DFT results

With HSE06, we obtain for H<sub>Ge</sub> in diamond-cubic Ge (charge state -3, H relaxed off-center, resembling an interstitial–vacancy pair) (remark: rough, as its electronic state depends on the k-points) a shortest H–Ge distance among the neighbors of H and of its initial site of 1.54 angstrom, an interatomic distance from H to each of its 2nd to 4th nearest Ge among the neighbours of H and of its original site of 2.59 angstrom and a hydrogen–germanium separation for the 5th to 7th nearest Ge atoms in the combined coordination environment of H and its original site of 3.24 angstrom.